Simulation summary

When a random atom in non-crystalline InGaZnO4 formed by cooling at 3 kelvin per picosecond (free of defects) is calculated with LAK ΔSCF on r2SCAN geometries (remark: not checked against measurements; a learned potential made the glass), the avg. ΔBE(Zn 2p) (4 sites bonded to 5 O, vs. mean Zn BE of the defect-free film) is -0.13 eV.
When a two-atom system of uncharged Br and Mo in free space (lowest-energy state found, separate α and β spatial orbitals) is calculated with scalar-relativistic r2SCAN, the ⟨S^2⟩ at 2.2 Å separation is 8.77.
When *CH2CHCHCHO + *O → *CH2CHCHCO + *OH on Rh(211) is calculated with harmonic transition-state theory on optB88-vdW//rev-vdW-DF2 (remark: the same calculation in rev-vdW-DF2 missed its lab check on barriers), the log10 k_fwd (s⁻¹ per site, unit coverages) at 200 °C is -2.4, the log10 k_fwd (s⁻¹ per site, unit coverages) at 300 °C is 0.2, the log10 k_fwd (s⁻¹ per site, unit coverages) at 400 °C is 2.1 and the lg(k_rev/s⁻¹) at 300 °C, site-normalised, unit coverages is 0.9.
When Al(CH3)3Br(ads) → Al(CH3)2Br(ads) + CH3(ads) on Mo(321) is calculated with RPBE//rev-vdW-DF2 (remark: this method puts whole depositions too far uphill), the energy of reaction with all species adsorbed separately is -1.24 eV.